Computed values

## gas-phase reaction SnEt4 → SnHEt3 + C2H4
PBE0-D3(BJ) results
magnitude of the imaginary vibrational frequency at the first-order saddle point: 1027 cm-1
dTS(C-H), breaking bond: 1.408 Å
dTS(Sn-C), breaking bond: 2.573 Å
d(Sn-H) of the forming bond in the transition state: 1.910 Å

## amorphous Ga-Zn oxide (Ga:Zn = 2:1), O atom (bonded to 3 Ga; 3.91 Å from the defect) at interstitial H (charge +1; as a hydroxyl; nearest metals Ga at 2.2 Å, Ga at 2.3 Å, Ga at 2.6 Å, Ga at 2.8 Å and Ga at 3.4 Å)
HSE06 on r2SCAN geometries results
remark: such values missed their lab check; a learned potential made the glass
¹⁷O quadrupolar coupling constant C_Q: 6.32 MHz

## RuAl (space group Pm-3m), Ru on Al's site at the antiphase boundary on (110), with a shift of 1/2[1-11], after sliding sideways from the ideal structure
DFT (r2SCAN) results
m_Ru at the fault-plane nearest site: 0.71 Bohr magnetons
magnetic moment of Ru far from the fault: 1.42 Bohr magnetons

## Pca2₁ ZrO2 with 6.25% Y on cation sites, compensated by vacancies on 1.56% of O sites, (111) film, equibiaxial strain -2%, one SQS realization, cell contents Zr30Y2O63
HSE06 on r2SCAN+rVV10 geometries results
remark: not checked against measurements
calculated VBM–CBM gap (counting any defect levels): 4.80 eV

## amorphous In-Ga-Zn-O (In:Ga:Zn = 1:4:1), O atom (neighbours Ga at 1.90 Å (which has 4 O), Ga at 1.91 Å (3 O), Zn at 2.07 Å (3 O), Zn at 2.20 Å (4 O); 2.7 Å from the defect) at an O vacancy holding one H (charge 0; as H on metal; the missing O was bonded to 1 In, 1 Ga and 2 Zn; nearest metals Zn at 1.7 Å, Zn at 1.9 Å, Ga at 2.2 Å, In at 2.4 Å and Ga at 3.5 Å)
DFT (r2SCAN) results
remark: not checked against measurements; a learned potential made the glass; this form is never the stable one in HSE06
oxygen-17 isotropic hyperfine coupling (HFC): -81.0 MHz
¹⁷O hyperfine principal value (smallest in magnitude): -70.0 MHz
intermediate-magnitude principal value of the ¹⁷O hyperfine tensor: -70.0 MHz
principal value of A(¹⁷O) with the largest magnitude: -103 MHz

## Mo(110) with one threefold-site O atom per two top-layer Mo atoms (2×1 periodicity), C atom (in C2H5; bonded to 3 H and C) of reacted GaEt3 (split into C4H10Ga (on O) and C2H5 (on Mo)), at a coverage of 0.89/nm²
PBEsol ΔSCF on r2SCAN+rVV10 geometries results
remark: not checked against measurements; other products may be lower
C 1s XPS chemical shift from C bound to 3 H and one C in gas-phase Ga(C2H5)3, with the work function of the surface before adsorption added: -0.95 eV

## gaseous N2F2, name: difluorodiazene
ωB97X-D3(BJ) results
harmonic normal-mode frequency no. 1 of 6 counted from the lowest: 361 cm-1
harmonic normal-mode frequency no. 2 of 6 counted from the lowest: 580 cm-1
harmonic normal-mode frequency no. 3 of 6 counted from the lowest: 802 cm-1
harmonic normal-mode frequency no. 4 of 6 counted from the lowest: 994 cm-1
harmonic normal-mode frequency no. 5 of 6 counted from the lowest: 1015 cm-1
harmonic normal-mode frequency no. 6 of 6 counted from the lowest: 1684 cm-1

## amorphous Al2O3 with 7.2 OH per nm², reaction O-H* + WF6 → O-WF5* + HF, 1.11 nm² cell, gas at 10 Pa
transition-state theory on r2SCAN+rVV10 results
remark: this method missed its lab check on sticking probabilities; a higher saddle may lie on the way; one patch of a glass that a learned potential made; other bonds change too; the slab has a lower form
log10 of the backward rate constant (s⁻¹) at 250 °C: 8.7
log10 of the probability of reaction per gas-surface collision at 250 °C: 0.0

## 5-atom molybdenum cluster on oxygen-covered Ru(0001) (1/4 monolayer, hcp hollows, 2×2), minimum-energy surface-parallel geometry
r2SCAN+rVV10 results
remark: the slab's magnetism may be an artefact; the flat form may be barely stable, or a saddle
closest Mo···Mo contact within the cluster: 2.28 Å
shortest bond length to surface Ru: 2.55 Å
overall charge state of the cluster from Bader charge analysis: 1.88 e
cluster-projected net spin moment, Hirshfeld scheme: 0.2 Bohr magnetons
adhesion energy from a single-point free-cluster reference at the supported geometry (positive if bound): 13.81 eV

## MgCl2(10-14) facet, reaction Mg* + 2 Cl* + pyridine(g) → Mg vacancy + MgCl2(py)(g) (py = pyridine) at a top Mg atom (originally bonded to 5 Cl), lateral cell area of 1.56 nm²
rev-vdW-DF2//r2SCAN+rVV10 results
remark: not checked against measurements
energy of the overall reaction per atom removed: 1.66 eV

## one Ir atom on free-standing graphene with a divacancy, at the transition state for passing through
r2SCAN+rVV10 results
distance of the atom from the monolayer mid-plane: 0.00 Å
QTAIM charge of Ir: 0.67 e
r_min(Ir–C): 1.87 Å
structural deformation energy of the sheet: 2.73 eV

## isolated O adatom on Ti(0001)
r2SCAN+rVV10 results
remark: not checked against measurements
adatom adsorption energy, E_ads = E(slab+atom) − E(slab) − E(atom): -8.894 eV

## gas-phase reaction AlEt2Cl → AlHEtCl + C2H4
ωB97M(2)//PBE0-D3(BJ) results
remark: the same calculation in ωB97M-V missed its lab check
ΔH‡ (298 K), one step: 144.3 kJ/mol

## near-interface Si dangling-bond defect backed by one N and two C at nitrided SiO2 on 4H-SiC(11-20), 0.7 Å from interface 1, 4H-SiC side
hybrid DFT (HSE06) results
remark: one site in one model; this method failed its lab check
E(0/-1) − EV, with EV of amorphous SiO2: 5.30 eV
CTL (0/-1) depth below the a-SiO2 CBM: 2.18 eV

## β-Si3N4, carbon atom occupying a nitrogen lattice site (CN), 3-fold Si-coordinated N site, mean distance 1.74 Å, total magnetic moment 1 μB for q = 0 and 0 μB for q = -1, metastable configuration for q = 0
DFT (r2SCAN) results
remark: such values missed their lab check
emission FWHM at 0 K for electron capture in charge state 0: 0.63 eV

## low quartz (SiO2), carbon atom occupying a silicon lattice site paired with a phosphorus atom occupying a silicon lattice site (CSi–PSi), charge 0, spin 1/2, about C1 symmetry, nucleus: O with 1 C at 1.35 Å and 1 Si at 1.61 Å, 1.35 Å from the atom with the most spin
r2SCAN on HSE06 geometries results
remark: this charge is never the stable one; in a test radical the isotropic part was over 25% off the all-electron value
¹⁷O Fermi contact term: -60.1 MHz
¹⁷O anisotropic hfi parameter (A∥ − a)/2: -14.8 MHz

## W occupying a single Si vacancy 4.2 Å below the MnP-type RhSi(011) surface with Si termination, lattice constants ordered b < a < c
r2SCAN+rVV10 on rescaled rev-vdW-DF2 geometries results
remark: the same calculation in rev-vdW-DF2 missed its lab check on pure metals; a whole plane shifted sideways, so it may depend on the slab's size
substitution energy of W for Si relative to bulk W and bulk Si: 3.63 eV

## V_O in low-density a-InGaZnO4 (4.75 g/cm³), averaged over sites
DD-PBE0 results
remark: a learned potential made the glass; not checked against measurements; in r2SCAN it would probably ionise first at most sites; a larger cell would probably lower r2SCAN's barrier at most sites
minimum single-hop barrier for vacancy migration, q = 0: 1.74 eV

## dissociative electron ionisation of an isolated OsS3 molecule giving neutral OsS2, S⁺ and 2 outgoing electrons
r2SCAN-D4//ωB97X-D3(BJ) results
remark: not checked against measurements
thermodynamic energy threshold E_thr at 0 K: 15.44 eV

## hydrogen interstitial near the heterointerface of an amorphous HfO2 film on amorphous SiO2, host a-HfO2, depth from interface 2: 5.5 Å, bonded neighbors: 1 O at q = +2, 3 Hf at q = -1, Fermi level: VBM of a-HfO2, reservoir: H2 molecules
DFT (r2SCAN) results
remark: one site in one model; the H stays a proton, with its electrons on the stack's own atoms; not checked against measurements
ΔHf (q = 0): 2.36 eV

## pristine monoclinic HfO2(-111), C atom (in C9H24HfN3; bonded to 3 H and C; C-C 1.53 Å; one of 2 alike) of the adsorbed product of the step Hf(NEtMe)4 → Hf(NEtMe)3* + NEtMe*, at a coverage of 0.76/nm²
HSE06 ΔSCF on r2SCAN+rVV10 geometries results
remark: not checked against measurements; the product may have lower forms
carbon 1s core-electron binding energy shift (ΔCEBE) from the C site with 3 H and one C as bonded neighbours in an isolated TEMAH molecule: 0.15 eV

## initially bare anatase TiO2(101), after adsorbing 0.9 HBr per nm², 1.16 nm² cell
RPBE//r2SCAN+rVV10 results
change in vacuum level on surface modification, aligned to the potential in the slab interior: 0.35 eV

## one extra K atom in porous carbon-doped silicon oxide (SiCOH) with two methyl groups for each three Si, q = +1, EF = Eg/2 above the VBM, average of the lowest-energy sites of all cells
DFT (r2SCAN) results
remark: not checked against measurements; the glass is a bond-switching model
insertion energy relative to bulk K: -1.73 eV
dissolution energy with respect to a free K atom: -2.57 eV

## parallel bilayer of HfS2 on GaS midway between AbbA BcA and AbbA CaB stacking, site order bottom to top, uppercase = anion, coherently strained layers
HSE06-D3(BJ) on r2SCAN+rVV10 geometries results
remark: not checked against measurements
ΔV (top vacuum − bottom vacuum): -3.9 mV

## Ru(dmbd)(CO)3 adsorbed on Ru/Si-terminated CsCl-type RuSi(110), dmbd: 2,3-dimethylbutadiene
rev-vdW-DF2 results
largest Ru-C bond length inside the adsorbate: 2.24 Å
longest C–C bond in the adsorbed species: 1.50 Å
C–O bond distance in the adsorbate: 1.15 Å

## gaseous (bis(trimethylsilyl)amido)diethylindium (InEt2(hmds)), C atom (bonded to 3 H and Si; C-Si 1.88 Å; one of 4 alike), free molecule
HSE06 ΔSCF on r2SCAN+rVV10 geometries results
remark: its lab check passed, but lacked some of these elements
vacuum-referenced C 1s core-level binding energy calibrated against one experimental peak: 289.28 eV
C 1s core-level shift with respect to C bound to 4 H atoms in gaseous CH4: -1.56 eV

## Rh(111) under 1.5% of biaxial compression
r2SCAN+rVV10 results
remark: the slab's magnetism may be an artefact
WF: 5.27 eV

## CsCl-type RhAl(110) with one Cl adatom per surface cell, A = 100 Å² per surface cell
DFT (r2SCAN) results
mean length of the Al–Cl bonds joining the added atoms to the substrate: 2.32 Å
mean length of the Rh–Cl bonds joining the added atoms to the substrate: 2.62 Å

## parallel-plate capacitor of wurtzite-type AlN(0001) with both Rh(001) plates grounded, 8-cation-layer film, fcc Rh electrodes strained to the film's lattice, monodomain, sharp interfaces
r2SCAN+rVV10 results
remark: not checked against measurements
electric field across the film thickness (negative when opposing the polarisation): -0.3 MV/cm

## Ta-for-B substitution in a suspended h-BN monolayer
hybrid DFT (HSE06) results
favored charge state with the Fermi energy at the gap centre: 0.00 e
maximum stable charge state: 1 e
stable charge state, min.: -1 e

## Ti(C2H5)(CH3)Cl2 adsorbed on Al-terminated Al3Ti(110)
rev-vdW-DF2 results
nearest-neighbour distance from adsorbate Ti to surface Ti: 2.71 Å
nearest surface Al distance from adsorbate Ti: 2.74 Å
nearest surface Al distance from adsorbate C: 2.15 Å
nearest surface Al distance from adsorbate Cl: 2.37 Å
largest Ti-C bond length inside the adsorbate: 2.40 Å
Ti–H bond distance in the adsorbate: 2.10 Å

## the aqueous reaction HCl + Sc(OH)2(OScF(OH)(H2O))(H2O) → ScFCl(OH)(H2O) + Sc(OH)3(H2O), undissociated molecules at 1 mol/L in pure water, no explicit solvent
LC-ωPBE-D3(BJ)/SMD//B3LYP-D4 results
remark: checked against only a few measurements
G(products) − G(reactants) at 25 °C: -22.6 kJ/mol